DFT results

Q: What does PET-MAD-S 1.6 (machine-learned potential) give for SnGa4Zn3Sr2 in P-4m2?
A: The volume is 21.3 Å³ per atom.

Task: estimate the PET-OMat-S (machine-learned potential) result for GaRu2Ti in Fm-3m (constrained to the TiCo2Ga lattice).
Answer: bulk modulus 379 GPa

Q: What does CHGNet 0.3.0 (machine-learned potential) give for MoNb3N4 in P-6m2 ((0001) in-plane biaxial strain of +1.5%)?
A: The volume is 10.7 Å³ per atom.

Task: estimate the DFT (PBEsol) result for Ge4Sn2S3Te3 in P3m1.
Answer: calculated band gap 0.00 eV

Task: estimate the BEEF-vdW result for InHCl2 in P21/m.
Answer: volume 30.7 Å³ per atom

Q: What does r2SCAN meta-GGA give for Ta3B2 in P4/mbm (uniaxial [100] strain of +1.5%, laterally clamped)?
A: The calculated band gap is 0.00 eV.

Task: estimate the r2SCAN meta-GGA result for GaAl4N4As in I-4m2.
Answer: refractive index at 193 nm 2.628

Task: estimate the rev-vdW-DF2 result for TaZr2HfSe8 in P2/m (uniaxial strain ∥ [100]: +0.8%).
Answer: volume 24.2 Å³ per atom

Q: What does r2SCAN meta-GGA give for Sr5S4Se in C2/m?
A: The hole mass (harmonic mean over directions) is 0.551 m_e.

Task: estimate the PBEsol+D3 result for α-cristobalite silica in P41212.
Answer: hole mass (harmonic mean over directions) 1.633 m_e

Task: estimate the DFT (PBEsol) result for PbBPO5 in P3221.
Answer: median energy of the optical transitions 8.892 eV and hole mass (harmonic mean over directions) 1.811 m_e

Task: estimate the DFT (PBEsol) result for AlInS3 in P63/mmc ((10-10) in-plane biaxial strain of +1%) (remark: doubtful).
Answer: hole mass (harmonic mean over directions) 0.857 m_e

Task: estimate the HSE06 hybrid DFT result for calcium metatantalate (CaTa2O6) in P4/mmm.
Answer: bulk modulus 224 GPa

Q: What does r2SCAN+rVV10 give for Ni3AgSn3 in Cm?
A: The density of states within about 0.2 eV of the Fermi level is 0.488 states/eV per atom.

Task: estimate the r2SCAN meta-GGA result for Pt4HfScSi2 in Amm2.
Answer: elastic Debye temperature 332.2 K

Q: What does SevenNet-l3i5 (machine-learned potential) give for Pb2Te3 in P1?
A: The volume is 35.6 Å³ per atom.

Q: What does PET-OMat-S (machine-learned potential) give for GaW3C2 in P63/mmc?
A: The elastic constant C44 is 117.7 GPa, the Poisson's ratio (Hill average) is 0.309, the longitudinal speed of sound in a polycrystal is 4.979 km/s, the transverse speed of sound in a polycrystal is 2.615 km/s and the elastic Debye temperature is 374.4 K.

Q: What does PET-MAD-S 1.6 (machine-learned potential) give for BaAgZn6 in P4/mmm?
A: The formation energy is -0.10 eV per atom.

Q: What does SOGGA give for NbSrF6 in Fm-3m?
A: The volume is 20.9 Å³ per atom.

Task: estimate the r2SCAN meta-GGA result for In2Ni2Co2CdMg in P-4m2 (remark: doubtful).
Answer: orbital moment of the most magnetic element 0.075 μB

Task: estimate the DFT-LDA result for BSe in R3m.
Answer: volume 15.6 Å³ per atom

Task: estimate the WC result for NaF5 in I41/amd.
Answer: calculated band gap 1.12 eV

Q: What does HSE06 hybrid DFT give for CdZn4Se3Te2 in Cm (+1.6% biaxial strain in the (001) plane, other dimensions held)?
A: The calculated band gap is 1.57 eV.

Task: estimate the DFT (PBEsol) result for Ni2Ir4W5Mo in Cm ((001) in-plane biaxial strain of +2.4%) (remark: doubtful).
Answer: energy relative to the unstrained cell 21.16 meV/atom